DFT results

Task: estimate the GGA-PBEsol result for a neutral Hf vacancy (site 1 of 2) in Hf3ZrO8 (I-42m) (24-atom cell) (remark: doubtful: the cell may not be fully relaxed).
Answer: average outward displacement of the defect's nearest neighbors 0.191 Å and largest displacement of a host atom 0.255 Å

Task: estimate the GGA-PBEsol result for a neutral Zr vacancy (4-fold site) in HfZr2TiO8 (I-4) (24-atom cell).
Answer: average outward displacement of the defect's nearest neighbors 0.272 Å and largest displacement of a host atom 0.389 Å

Task: estimate the GGA-PBEsol result for a neutral Ti-on-Si antisite (site 3 of 4) in TiTaSi4 (Amm2) (30-atom cell).
Answer: average outward displacement of the defect's nearest neighbors 0.053 Å and largest displacement of a host atom 0.147 Å

Task: estimate the GGA-PBE result for a neutral Mg vacancy (VMg) in orthorhombic MgZn2Te3 (Pmm2, orthorhombic) (calculated in a cell of 24 atoms).
Answer: average outward displacement of the defect's nearest neighbors -0.195 Å and largest displacement of a host atom 0.260 Å

Q: What does GGA-PBE give for a neutral Hf vacancy in HfZrW4 (F-43m) (24-atom cell)?
A: The average outward displacement of the defect's nearest neighbors is -0.003 Å and the largest displacement of a host atom is 0.021 Å.

Task: estimate the DFT-LDA result for a neutral Ca vacancy (VCa) in trigonal BaCa2Sb2 (P-3m1, trigonal) (calculated in a cell of 30 atoms).
Answer: average outward displacement of the defect's nearest neighbors 0.142 Å and largest displacement of a host atom 0.377 Å

Task: estimate the r2SCAN meta-GGA result for a neutral Ba vacancy (VBa) in cubic Ba2ZrTiO6 (Fm-3m, cubic) (calculated in a cell of 40 atoms).
Answer: average outward displacement of the defect's nearest neighbors 0.070 Å and largest displacement of a host atom 0.073 Å

Task: estimate the GGA-PBE result for a neutral In-on-Ga antisite defect (InGa) (site 2 of 4) in monoclinic In3Ga4AlP8 (Pm, monoclinic) (calculated in a cell of 32 atoms).
Answer: average outward displacement of the defect's nearest neighbors 0.118 Å and largest displacement of a host atom 0.131 Å

Q: What does GGA-PBE give for a neutral Si vacancy (VSi) (site 3 of 4) in triclinic ordered Si0.5Ge0.5 (P1, triclinic) (calculated in a cell of 32 atoms)?
A: The average outward displacement of the defect's nearest neighbors is -0.329 Å and the largest displacement of a host atom is 0.495 Å.

Q: What does r2SCAN meta-GGA give for a neutral Se vacancy (VSe) in trigonal ordered CdS0.75Se0.25 (P3m1, trigonal) (calculated in a cell of 32 atoms)?
A: The average outward displacement of the defect's nearest neighbors is -0.237 Å and the largest displacement of a host atom is 0.598 Å.

Q: What does GGA-PBE give for a neutral S vacancy (VS) in cubic BaPbSO6 (F-43m, cubic) (calculated in a cell of 36 atoms)?
A: The average outward displacement of the defect's nearest neighbors is 0.547 Å and the largest displacement of a host atom is 0.547 Å.

Task: estimate the GGA-PBE result for a neutral W vacancy in MoWO6 (P4mm) (32-atom cell).
Answer: average outward displacement of the defect's nearest neighbors 0.005 Å and largest displacement of a host atom 0.294 Å

Q: What does PBE+D3(BJ) give for a neutral W-on-Mo antisite defect (WMo) (site 2 of 2) in orthorhombic WMo2ReS8 (Pmm2, orthorhombic) (calculated in a cell of 24 atoms) (remark: doubtful: the cells may differ in a second way, such as a distortion that only some of them made, so their differences needn't come from the stated change)?
A: The average outward displacement of the defect's nearest neighbors is -0.001 Å and the largest displacement of a host atom is 0.231 Å.

Task: estimate the GGA-PBE result for a neutral Ti vacancy (site 1 of 4) in Ti2NbAlC2 (P3m1) (48-atom cell).
Answer: average outward displacement of the defect's nearest neighbors 0.046 Å and largest displacement of a host atom 0.052 Å

Q: What does DFT-LDA give for a neutral W vacancy (VW) in hexagonal NbW2CN2 (P-6m2, hexagonal) (calculated in a cell of 24 atoms)?
A: The average outward displacement of the defect's nearest neighbors is 0.056 Å and the largest displacement of a host atom is 0.112 Å.

Task: estimate the r2SCAN meta-GGA result for a neutral As-on-Ga antisite defect (AsGa) in trigonal In2GaAs2Sb (P3m1, trigonal) (calculated in a cell of 24 atoms).
Answer: average outward displacement of the defect's nearest neighbors 0.083 Å and largest displacement of a host atom 0.124 Å